crystal & case & theory & remark & harmonic wavenumber [cm-1] \\
\hline
OH-terminated α-cristobalite SiO$_2$(101) with 4.9 single Si-OH groups per nm² & band of the O-H stretch of OH bonded to Ru (one mode per cell) at the reacting site after the step O-Ru(C5H5)(CO)2* + H2O → O-Ru(OH)(CO)2* + CpH (earlier: RuCpEt(CO)2 binds at O-H and loses Et as C2H6), 1.6 nm² per periodic cell & rev-vdW-DF2 & such values missed their lab check in r2SCAN+rVV10; the product may have lower forms & 3685 \\